DFT results

Task: estimate the r2SCAN+rVV10 result for the (101) surface of ZrGe2O6 (space group P42/mnm).
Answer: ionization potential (IP) 7.84 eV

Task: estimate the r2SCAN+U result for the (0 1 -1) surface plane of MgNiO8P2Sr (space group P-1, No. 2).
Answer: ionization potential (IP) 6.92 eV

Q: What does r2SCAN+rVV10 give for the (10-10) surface plane of AlInO3 (space group P6_3/mmc, No. 194)?
A: The ionization potential (IP) is 5.78 eV.

Q: What does DFT (r2SCAN) give for the (1 0 -2) surface plane of GaO5SrTa (space group C2/c, No. 15)?
A: The ionization potential (IP) is 6.86 eV.

Task: estimate the DFT (r2SCAN) result for the (1 1 0) surface plane of CaTe (space group F-43m, No. 216).
Answer: ionization potential (IP) 5.40 eV

Q: What does DFT (r2SCAN) give for the (0 0 1) surface plane of B2O5SrZn (space group C2, No. 5)?
A: The ionization potential (IP) is 4.62 eV.

Task: estimate the DFT (r2SCAN) result for the (11-20) surface plane of InIrO6Sr3 (space group R-3c, No. 167).
Answer: ionization potential (IP) 2.19 eV

Q: What does r2SCAN+rVV10 give for the (100) surface of MgHgSn2P4 (space group I-4)?
A: The ionization potential (IP) is 5.29 eV.

Q: What does DFT (r2SCAN) give for the (0 1 1) surface plane of INZn2 (space group Pnma, No. 62)?
A: The ionization potential (IP) is 6.17 eV.

Q: What does DFT (r2SCAN) give for the (0 1 0) surface plane of AlCNSi (space group Pmc2_1, No. 26)?
A: The ionization potential (IP) is 5.77 eV.

Q: What does DFT (r2SCAN) give for the (100) surface of CdAu2GeS4 (space group Pna21)?
A: The ionization potential (IP) is 6.10 eV.

Task: estimate the DFT (r2SCAN) result for the (211) surface of CaSi2O5 (space group P-1).
Answer: ionization potential (IP) 6.77 eV